Compound, Space group, Case, Theory, Remark, Formation energy from the elements [eV atom⁻¹], observed
orthorhombic ZnGeN2, Pna21, -, GGA-PBEsol, -, -0.32, -
FeCoPt6Ni4, I4/mmm, -, MACE-MPA-0 (machine-learned potential), -, -0.13, -
CsSrCl3, P1, -, PET-OMat-S+D3(BJ) (machine-learned potential), -, -2.58, -
CuSe, P4/nmm, "sheet, 1 layer", PET-OMAD-S (machine-learned potential), doubtful: it includes the strain energy of another functional's geometry, -0.03, -
alpha-MnTe, P63/mmc, -, PET-OMat-S (machine-learned potential), not the ground state, -0.12, formation enthalpy -111.3 kJ/mol (NiAs type)
In2Sc4AlN7, Imm2, -, SCAN, doubtful: it includes the strain energy of another functional's geometry, -1.37, -
LaAlTe3, I-4m2, -, DFT-LDA, doubtful: it includes the strain energy of another functional's geometry, -0.82, -
LaFe2Ir2As12, C2/m, -, GGA-PBE, -, -0.46, -
Mg2Cu3Si, P63/mmc, -, AM05, doubtful: it includes the strain energy of another functional's geometry, -0.26, -
Cu2ZnSnSe2S2, P1, -, GGA-PBEsol, -, -0.43, -
Fe2Pt3Ni3, P4mm, -, WC, doubtful: it includes the strain energy of another functional's geometry, -0.13, -
ordered CuGa0.5Al0.5O2, P-3m1, -, r2SCAN+D3(BJ)-ATM, -, -1.90, -
IrRh5, C2/m, -, GGA-PBE, -, -0.01, -
Ag2GeS3, Cmc21, -, MACE-MPA-0 (machine-learned potential), -, -0.23, "formation enthalpy -198 kJ/mol (298 K, EMF)"
spinel ZnCo2S4, -, -, PET-OMat-S (machine-learned potential), -, -0.52, -
Ta3CN2, Amm2, -, r²SCAN, -, -1.05, -